First-principles data

olivine-type CaGaO4Y(010), top layer a half-occupied layer of Ca, then O, from the bulk band edges; r²SCAN; valence band maximum below the vacuum level: 5.8 eV
CsI3Ni(11-20) [#194], top layer I, then CsNiI; r2SCAN+U+rVV10; surface relaxation Δz of the outer I atoms (relative to the slab center, outward positive): -0.06 Å